Formula	Symmetry	Functional	Formation energy [eV per atom]	experiment
C$_{2}$HgN$_{2}$S$_{2}$	C2/m, No. 12	rev-vdW-DF2	0.3	formation enthalpy 0.2973 eV/atom (298.15 K)